Relaxed structures from a DFT study of interstitial C at the threading edge (a-type) dislocation in AlN (P63mc)

They can include metastable forms and reference structures, such as a clean host or a free molecule. Learned potentials proposed many of the starting structures, and made any amorphous part.

The defect in the perfect supercell (Al336CN336, charge -1, net moment 1 μB), relaxed in r2SCAN:
673
Lattice="17.088 -18.8346 0 20.1949 18.8346 0 0 0 9.9566" pbc="T T T"
N 17.087 -17.613 1.623
N 1.604 -1.017 1.849
N 35.676 -1.018 1.849
N 21.753 -14.345 1.886
N 15.468 -14.23 1.901
N 18.706 -14.229 1.901
N 10.865 -11.653 1.883
N 23.311 -11.65 1.884
N 13.943 -11.603 1.881
N 17.087 -11.62 1.894
N 20.232 -11.602 1.882
N 9.315 -8.966 1.882
N 24.86 -8.963 1.883
N 12.411 -8.943 1.883
N 15.528 -8.944 1.887
N 18.647 -8.944 1.887
N 21.765 -8.942 1.884
N 7.766 -6.281 1.879
N 10.866 -6.267 1.882
N 13.976 -6.264 1.884
N 17.087 -6.263 1.885
N 20.199 -6.263 1.885
N 23.309 -6.265 1.883
N 26.41 -6.276 1.881
N 29.513 -6.285 1.879
N 6.216 -3.596 1.875
N 9.318 -3.584 1.879
N 12.424 -3.58 1.882
N 15.533 -3.579 1.884
N 18.642 -3.579 1.884
N 21.751 -3.58 1.883
N 24.858 -3.582 1.881
N 27.961 -3.589 1.879
N 31.063 -3.599 1.875
N 4.666 -0.91 1.87
N 7.767 -0.896 1.876
N 10.872 -0.894 1.88
N 13.979 -0.893 1.882
N 17.087 -0.893 1.883
N 20.195 -0.894 1.883
N 23.303 -0.895 1.882
N 26.409 -0.897 1.879
N 29.513 -0.9 1.875
N 32.614 -0.912 1.869
N 3.08 1.781 1.858
N 6.21 1.795 1.873
N 9.317 1.795 1.879
N 12.425 1.794 1.881
N 15.533 1.793 1.882
N 18.641 1.793 1.882
N 21.749 1.792 1.882
N 24.857 1.792 1.881
N 27.964 1.792 1.878
N 31.071 1.793 1.872
N 34.2 1.78 1.857
N 7.769 4.487 1.881
N 10.873 4.483 1.881
N 13.979 4.48 1.881
N 17.087 4.479 1.881
N 20.194 4.478 1.881
N 23.302 4.479 1.881
N 26.408 4.48 1.88
N 29.513 4.483 1.88
N 32.616 4.488 1.885
N 9.323 7.176 1.882
N 12.426 7.169 1.881
N 15.532 7.166 1.88
N 18.64 7.164 1.88
N 21.748 7.164 1.879
N 24.855 7.166 1.88
N 27.96 7.171 1.881
N 17.085 9.849 1.877
N 20.194 9.848 1.877
N 23.302 9.849 1.877
N 10.874 9.863 1.881
N 13.977 9.853 1.879
N 26.409 9.855 1.879
N 15.525 12.53 1.875
N 18.638 12.528 1.873
N 21.75 12.528 1.873
N 24.861 12.532 1.875
N 17.067 15.191 1.866
N 20.193 15.199 1.864
N 23.319 15.193 1.867
Al 4.653 0.895 2.45
Al 32.628 0.893 2.449
Al 20.194 17 2.435
Al 13.998 -15.24 2.467
Al 20.176 -15.239 2.467
Al 17.087 -14.871 2.542
Al 12.424 -12.55 2.472
Al 15.494 -12.466 2.482
Al 18.681 -12.465 2.482
Al 21.751 -12.548 2.473
Al 10.871 -9.861 2.472
Al 23.304 -9.859 2.473
Al 26.407 -9.866 2.472
Al 13.965 -9.829 2.477
Al 17.087 -9.835 2.478
Al 20.21 -9.828 2.478
Al 9.319 -7.174 2.47
Al 12.42 -7.158 2.474
Al 15.532 -7.158 2.476
Al 18.643 -7.157 2.476
Al 21.755 -7.157 2.475
Al 24.857 -7.171 2.472
Al 27.96 -7.178 2.47
Al 4.673 -4.512 2.464
Al 7.768 -4.487 2.467
Al 10.87 -4.477 2.471
Al 13.978 -4.474 2.473
Al 17.087 -4.474 2.474
Al 20.196 -4.474 2.474
Al 23.305 -4.476 2.473
Al 26.409 -4.483 2.47
Al 29.512 -4.49 2.467
Al 3.14 -1.857 2.459
Al 34.14 -1.859 2.459
Al 6.216 -1.798 2.463
Al 9.317 -1.791 2.468
Al 12.424 -1.789 2.471
Al 15.532 -1.788 2.473
Al 18.641 -1.788 2.473
Al 21.75 -1.789 2.473
Al 24.858 -1.791 2.471
Al 27.963 -1.794 2.468
Al 31.064 -1.801 2.462
Al 1.633 0.75 2.482
Al 35.646 0.747 2.479
Al 7.759 0.898 2.465
Al 10.868 0.899 2.47
Al 13.977 0.899 2.472
Al 17.086 0.898 2.472
Al 20.195 0.898 2.472
Al 23.304 0.898 2.471
Al 26.413 0.897 2.469
Al 29.522 0.895 2.465
Al 6.208 3.59 2.469
Al 9.316 3.588 2.47
Al 12.423 3.586 2.471
Al 15.532 3.585 2.471
Al 18.64 3.585 2.471
Al 21.749 3.585 2.471
Al 24.858 3.585 2.47
Al 27.966 3.585 2.469
Al 31.073 3.587 2.468
Al 7.766 6.279 2.472
Al 10.871 6.276 2.471
Al 13.977 6.273 2.471
Al 17.086 6.272 2.47
Al 20.195 6.271 2.47
Al 23.303 6.272 2.47
Al 26.411 6.273 2.47
Al 29.516 6.276 2.471
Al 12.423 8.962 2.47
Al 15.531 8.959 2.469
Al 18.64 8.958 2.468
Al 21.749 8.958 2.468
Al 24.857 8.959 2.469
Al 27.964 8.963 2.47
Al 13.973 11.645 2.468
Al 17.083 11.643 2.465
Al 20.194 11.642 2.464
Al 23.305 11.643 2.465
Al 26.414 11.647 2.468
Al 15.519 14.321 2.464
Al 18.635 14.323 2.458
Al 21.752 14.324 2.458
N 17.091 -16.659 2.616
N 20.194 17.01 4.338
N 13.983 -15.242 4.365
N 20.192 -15.241 4.365
N 12.424 -12.547 4.373
N 15.514 -12.486 4.378
N 18.661 -12.485 4.378
N 21.752 -12.544 4.373
N 10.871 -9.86 4.372
N 23.305 -9.857 4.373
N 26.408 -9.865 4.371
N 13.97 -9.832 4.376
N 17.088 -9.831 4.378
N 20.206 -9.831 4.377
N 9.32 -7.174 4.37
N 12.422 -7.158 4.373
N 15.532 -7.154 4.375
N 18.643 -7.154 4.375
N 21.754 -7.156 4.374
N 24.856 -7.17 4.372
N 27.96 -7.178 4.37
N 4.67 -4.505 4.363
N 7.769 -4.488 4.367
N 10.871 -4.477 4.37
N 13.978 -4.472 4.373
N 17.087 -4.471 4.374
N 20.196 -4.472 4.373
N 23.304 -4.475 4.372
N 26.408 -4.484 4.37
N 29.511 -4.491 4.367
N 3.124 -1.83 4.357
N 6.217 -1.8 4.363
N 9.319 -1.792 4.368
N 12.425 -1.788 4.371
N 15.533 -1.786 4.372
N 18.641 -1.786 4.373
N 21.749 -1.788 4.372
N 24.856 -1.79 4.37
N 27.961 -1.796 4.367
N 31.063 -1.803 4.362
N 34.157 -1.831 4.357
N 1.605 0.834 4.36
N 35.677 0.834 4.357
N 4.667 0.893 4.351
N 7.767 0.897 4.365
N 10.872 0.899 4.369
N 13.979 0.9 4.371
N 17.087 0.9 4.372
N 20.195 0.899 4.372
N 23.303 0.898 4.371
N 26.409 0.896 4.369
N 29.514 0.894 4.365
N 32.614 0.891 4.351
N 6.215 3.589 4.368
N 9.319 3.588 4.37
N 12.425 3.587 4.37
N 15.532 3.586 4.371
N 18.64 3.585 4.371
N 21.748 3.585 4.37
N 24.856 3.585 4.37
N 27.962 3.585 4.369
N 31.067 3.586 4.368
N 7.768 6.281 4.371
N 10.872 6.276 4.371
N 13.978 6.274 4.37
N 17.086 6.272 4.37
N 20.194 6.271 4.369
N 23.302 6.272 4.369
N 26.409 6.274 4.37
N 29.514 6.277 4.37
N 12.424 8.963 4.37
N 15.531 8.959 4.368
N 18.639 8.958 4.367
N 21.748 8.958 4.367
N 24.857 8.96 4.368
N 27.963 8.964 4.37
N 13.974 11.647 4.367
N 17.083 11.643 4.365
N 20.194 11.643 4.364
N 23.305 11.644 4.365
N 26.413 11.649 4.367
N 15.522 14.328 4.363
N 18.636 14.327 4.358
N 21.752 14.327 4.358
N 17.087 -15.05 4.452
Al 17.088 -16.977 4.713
Al 1.556 -0.936 4.946
Al 4.657 -0.9 4.946
Al 32.623 -0.902 4.945
Al 35.725 -0.937 4.945
Al 3.109 1.796 4.948
Al 34.173 1.795 4.947
Al 20.194 15.226 4.942
Al 15.507 -14.283 4.993
Al 18.667 -14.282 4.993
Al 21.743 -14.346 4.958
Al 10.873 -11.657 4.962
Al 23.302 -11.655 4.962
Al 13.966 -11.627 4.973
Al 17.087 -11.632 4.972
Al 20.209 -11.625 4.974
Al 9.319 -8.968 4.96
Al 12.419 -8.952 4.965
Al 15.531 -8.951 4.967
Al 18.644 -8.951 4.967
Al 21.756 -8.951 4.966
Al 24.856 -8.965 4.962
Al 7.766 -6.28 4.958
Al 10.869 -6.27 4.961
Al 13.977 -6.267 4.964
Al 17.087 -6.266 4.965
Al 20.197 -6.267 4.964
Al 23.306 -6.269 4.963
Al 26.41 -6.277 4.96
Al 29.514 -6.283 4.957
Al 6.213 -3.592 4.954
Al 9.316 -3.584 4.958
Al 12.424 -3.581 4.961
Al 15.532 -3.58 4.963
Al 18.641 -3.58 4.963
Al 21.75 -3.581 4.962
Al 24.858 -3.583 4.961
Al 27.963 -3.588 4.957
Al 31.067 -3.594 4.953
Al 7.762 -0.896 4.955
Al 10.869 -0.894 4.959
Al 13.978 -0.894 4.961
Al 17.086 -0.893 4.962
Al 20.195 -0.894 4.962
Al 23.304 -0.895 4.961
Al 26.412 -0.896 4.958
Al 29.518 -0.899 4.954
Al 6.208 1.794 4.954
Al 9.315 1.794 4.958
Al 12.423 1.794 4.96
Al 15.532 1.794 4.961
Al 18.641 1.793 4.961
Al 21.75 1.793 4.961
Al 24.858 1.792 4.959
Al 27.967 1.792 4.957
Al 31.073 1.792 4.953
Al 7.762 4.485 4.959
Al 10.869 4.483 4.96
Al 13.977 4.481 4.96
Al 17.086 4.48 4.96
Al 20.195 4.48 4.96
Al 23.304 4.48 4.96
Al 26.412 4.481 4.959
Al 29.519 4.482 4.959
Al 32.627 4.486 4.957
Al 9.318 7.175 4.961
Al 12.424 7.17 4.96
Al 15.532 7.168 4.959
Al 18.64 7.167 4.958
Al 21.749 7.167 4.958
Al 24.857 7.168 4.959
Al 27.964 7.171 4.96
Al 10.872 9.863 4.96
Al 13.977 9.856 4.958
Al 17.085 9.854 4.957
Al 20.194 9.854 4.956
Al 23.303 9.855 4.957
Al 26.41 9.858 4.958
Al 15.529 12.54 4.955
Al 18.639 12.54 4.952
Al 21.749 12.54 4.952
Al 24.858 12.542 4.956
Al 17.08 15.222 4.951
Al 23.307 15.223 4.951
N 17.087 -17.044 6.722
N 1.554 -0.936 6.831
N 4.66 -0.901 6.846
N 32.62 -0.903 6.845
N 35.726 -0.936 6.83
N 3.116 1.802 6.839
N 34.164 1.801 6.838
N 17.082 15.222 6.848
N 20.194 15.22 6.843
N 23.305 15.223 6.848
N 15.499 -14.313 6.863
N 18.675 -14.312 6.863
N 21.756 -14.341 6.857
N 10.868 -11.653 6.861
N 23.307 -11.651 6.862
N 13.967 -11.635 6.869
N 17.087 -11.641 6.871
N 20.207 -11.634 6.869
N 9.317 -8.966 6.86
N 12.418 -8.953 6.863
N 15.531 -8.952 6.866
N 18.643 -8.952 6.866
N 21.757 -8.952 6.864
N 24.859 -8.963 6.861
N 7.765 -6.28 6.857
N 10.868 -6.27 6.86
N 13.977 -6.267 6.863
N 17.087 -6.266 6.864
N 20.197 -6.266 6.864
N 23.307 -6.269 6.862
N 26.41 -6.276 6.86
N 29.514 -6.284 6.857
N 6.213 -3.593 6.853
N 9.317 -3.585 6.858
N 12.424 -3.581 6.861
N 15.533 -3.58 6.862
N 18.642 -3.58 6.863
N 21.75 -3.581 6.862
N 24.858 -3.584 6.86
N 27.962 -3.589 6.857
N 31.066 -3.596 6.853
N 7.765 -0.897 6.855
N 10.871 -0.895 6.859
N 13.979 -0.894 6.861
N 17.087 -0.893 6.862
N 20.195 -0.894 6.861
N 23.303 -0.895 6.86
N 26.41 -0.897 6.858
N 29.515 -0.9 6.854
N 6.213 1.794 6.854
N 9.318 1.794 6.858
N 12.425 1.794 6.86
N 15.533 1.793 6.861
N 18.641 1.793 6.861
N 21.749 1.792 6.86
N 24.856 1.792 6.859
N 27.963 1.792 6.857
N 31.068 1.791 6.854
N 7.769 4.487 6.858
N 10.873 4.483 6.859
N 13.979 4.481 6.86
N 17.087 4.479 6.86
N 20.194 4.479 6.859
N 23.302 4.479 6.859
N 26.408 4.481 6.858
N 29.512 4.484 6.857
N 32.613 4.492 6.856
N 9.322 7.176 6.86
N 12.426 7.17 6.859
N 15.532 7.167 6.859
N 18.64 7.165 6.858
N 21.748 7.165 6.858
N 24.855 7.168 6.858
N 27.96 7.172 6.859
N 10.874 9.864 6.859
N 13.978 9.856 6.857
N 17.085 9.852 6.856
N 20.194 9.851 6.855
N 23.302 9.853 6.856
N 26.408 9.858 6.858
N 15.53 12.54 6.854
N 18.639 12.536 6.851
N 21.748 12.537 6.851
N 24.857 12.541 6.854
Al 17.087 -15.249 7.428
Al 26.407 -9.866 7.45
Al 9.319 -7.174 7.449
Al 27.961 -7.177 7.448
Al 4.663 -4.497 7.441
Al 7.765 -4.485 7.446
Al 10.87 -4.479 7.449
Al 26.41 -4.483 7.448
Al 29.515 -4.488 7.445
Al 3.108 -1.809 7.431
Al 6.209 -1.795 7.441
Al 9.315 -1.791 7.447
Al 12.423 -1.789 7.45
Al 24.858 -1.791 7.449
Al 27.965 -1.794 7.446
Al 31.072 -1.798 7.44
Al 34.173 -1.81 7.43
Al 1.538 0.893 7.356
Al 4.65 0.897 7.441
Al 7.76 0.898 7.445
Al 10.868 0.899 7.448
Al 13.977 0.899 7.45
Al 23.304 0.897 7.449
Al 26.413 0.896 7.448
Al 29.521 0.895 7.444
Al 32.631 0.895 7.44
Al 35.743 0.892 7.356
Al 6.209 3.59 7.446
Al 9.316 3.588 7.448
Al 12.423 3.587 7.449
Al 15.532 3.586 7.45
Al 18.64 3.585 7.449
Al 21.749 3.585 7.449
Al 24.858 3.585 7.448
Al 27.965 3.586 7.447
Al 31.073 3.588 7.446
Al 7.765 6.279 7.45
Al 10.87 6.276 7.449
Al 13.978 6.274 7.449
Al 17.086 6.273 7.448
Al 20.195 6.272 7.448
Al 23.303 6.272 7.448
Al 26.411 6.274 7.448
Al 29.517 6.277 7.449
Al 12.424 8.963 7.448
Al 15.531 8.961 7.447
Al 18.64 8.959 7.446
Al 21.749 8.96 7.446
Al 24.857 8.961 7.447
Al 27.964 8.965 7.448
Al 17.085 11.647 7.443
Al 20.194 11.647 7.442
Al 23.303 11.648 7.443
Al 13.977 11.65 7.446
Al 26.411 11.652 7.446
Al 15.53 14.336 7.441
Al 18.639 14.334 7.436
Al 21.749 14.335 7.436
Al 20.194 17.022 7.43
Al 13.985 -15.239 7.457
Al 20.19 -15.237 7.457
Al 12.427 -12.553 7.452
Al 21.748 -12.551 7.453
Al 15.529 -12.543 7.47
Al 18.646 -12.542 7.47
Al 10.873 -9.862 7.451
Al 13.976 -9.85 7.456
Al 17.087 -9.855 7.459
Al 23.302 -9.86 7.452
Al 20.199 -9.849 7.456
Al 12.423 -7.165 7.452
Al 15.533 -7.164 7.454
Al 18.642 -7.164 7.455
Al 21.751 -7.164 7.453
Al 24.856 -7.172 7.451
Al 13.978 -4.477 7.452
Al 17.087 -4.476 7.453
Al 20.196 -4.477 7.452
Al 23.304 -4.478 7.451
Al 15.532 -1.789 7.451
Al 18.641 -1.789 7.452
Al 21.75 -1.79 7.451
Al 17.086 0.898 7.451
Al 20.195 0.898 7.45
N 26.409 -9.865 9.349
N 9.32 -7.174 9.348
N 27.96 -7.178 9.348
N 4.671 -4.506 9.339
N 7.769 -4.488 9.345
N 10.872 -4.477 9.348
N 26.408 -4.484 9.348
N 29.511 -4.492 9.345
N 3.127 -1.833 9.325
N 6.217 -1.801 9.34
N 9.319 -1.792 9.346
N 12.425 -1.788 9.349
N 24.856 -1.791 9.348
N 27.961 -1.796 9.345
N 31.063 -1.804 9.34
N 34.154 -1.835 9.325
N 1.589 0.822 9.254
N 35.691 0.821 9.253
N 4.66 0.889 9.341
N 7.765 0.897 9.345
N 10.871 0.899 9.348
N 13.979 0.899 9.35
N 20.195 0.899 9.35
N 23.303 0.898 9.349
N 26.41 0.896 9.347
N 29.515 0.893 9.344
N 32.62 0.887 9.34
N 6.224 3.59 9.346
N 9.322 3.588 9.348
N 12.426 3.587 9.349
N 15.533 3.586 9.349
N 18.64 3.585 9.349
N 21.748 3.585 9.349
N 24.855 3.585 9.348
N 27.959 3.585 9.347
N 31.057 3.587 9.345
N 7.771 6.281 9.349
N 10.873 6.276 9.349
N 13.978 6.274 9.348
N 17.086 6.272 9.348
N 20.194 6.271 9.348
N 23.302 6.272 9.347
N 26.408 6.274 9.348
N 29.512 6.278 9.348
N 12.424 8.963 9.348
N 15.531 8.959 9.346
N 18.639 8.957 9.345
N 21.748 8.957 9.345
N 24.856 8.96 9.346
N 27.962 8.965 9.348
N 13.974 11.646 9.345
N 17.083 11.643 9.343
N 20.194 11.642 9.341
N 23.305 11.644 9.343
N 26.413 11.649 9.345
N 15.522 14.327 9.338
N 18.636 14.325 9.336
N 21.751 14.325 9.336
N 20.194 17.005 9.331
C 17.087 -15.268 9.374
N 13.945 -15.244 9.353
N 20.229 -15.242 9.354
N 12.417 -12.548 9.352
N 15.512 -12.508 9.36
N 18.663 -12.507 9.36
N 21.758 -12.546 9.353
N 10.87 -9.859 9.351
N 23.306 -9.857 9.352
N 13.97 -9.836 9.352
N 17.087 -9.842 9.357
N 20.205 -9.835 9.353
N 12.422 -7.159 9.351
N 15.532 -7.158 9.353
N 18.643 -7.157 9.354
N 21.753 -7.158 9.351
N 24.857 -7.17 9.35
N 13.979 -4.474 9.351
N 17.087 -4.472 9.352
N 20.196 -4.473 9.352
N 23.304 -4.476 9.35
N 15.533 -1.787 9.351
N 18.641 -1.787 9.351
N 21.749 -1.788 9.35
N 17.087 0.899 9.35
Al 17.086 -17.11 9.755
Al 15.534 -14.34 9.938
Al 18.641 -14.339 9.939
Al 21.754 -14.347 9.942
Al 10.871 -11.656 9.94
Al 17.087 -11.653 9.942
Al 23.304 -11.654 9.941
Al 13.968 -11.636 9.939
Al 20.206 -11.635 9.939
Al 9.319 -8.968 9.939
Al 12.42 -8.954 9.941
Al 15.531 -8.957 9.942
Al 18.643 -8.956 9.943
Al 21.755 -8.953 9.942
Al 24.857 -8.965 9.94
Al 7.766 -6.28 9.936
Al 10.869 -6.271 9.939
Al 13.978 -6.269 9.941
Al 17.087 -6.268 9.942
Al 20.197 -6.268 9.942
Al 23.306 -6.269 9.94
Al 26.41 -6.277 9.938
Al 29.514 -6.283 9.935
Al 6.213 -3.593 9.931
Al 9.317 -3.584 9.936
Al 12.424 -3.582 9.939
Al 15.532 -3.581 9.941
Al 18.641 -3.581 9.941
Al 21.75 -3.582 9.94
Al 24.858 -3.584 9.939
Al 27.963 -3.588 9.935
Al 31.067 -3.595 9.93
Al 1.567 -0.936 9.901
Al 4.656 -0.905 9.923
Al 7.762 -0.896 9.932
Al 10.869 -0.894 9.937
Al 13.978 -0.894 9.939
Al 17.086 -0.894 9.94
Al 20.195 -0.894 9.94
Al 23.304 -0.895 9.939
Al 26.412 -0.896 9.936
Al 29.518 -0.899 9.932
Al 32.624 -0.907 9.922
Al 35.713 -0.936 9.901
Al 3.076 1.789 9.899
Al 6.204 1.795 9.929
Al 9.314 1.794 9.936
Al 12.423 1.794 9.938
Al 15.532 1.793 9.939
Al 18.641 1.793 9.939
Al 21.75 1.793 9.939
Al 24.858 1.792 9.938
Al 27.967 1.792 9.935
Al 31.077 1.793 9.928
Al 34.205 1.787 9.899
Al 7.766 4.485 9.937
Al 10.871 4.483 9.938
Al 13.978 4.481 9.938
Al 17.086 4.48 9.938
Al 20.195 4.48 9.938
Al 23.303 4.48 9.938
Al 26.41 4.481 9.937
Al 29.515 4.483 9.937
Al 32.616 4.486 9.941
Al 9.319 7.175 9.939
Al 12.424 7.17 9.938
Al 15.532 7.168 9.937
Al 18.64 7.167 9.937
Al 21.749 7.167 9.937
Al 24.856 7.168 9.937
Al 27.963 7.171 9.938
Al 10.873 9.863 9.938
Al 13.977 9.856 9.936
Al 17.085 9.854 9.935
Al 20.194 9.853 9.934
Al 23.303 9.854 9.935
Al 26.41 9.858 9.936
Al 15.529 12.54 9.932
Al 18.639 12.538 9.93
Al 21.749 12.539 9.93
Al 24.859 12.541 9.932
Al 17.079 15.22 9.924
Al 20.194 15.22 9.924
Al 23.309 15.221 9.924
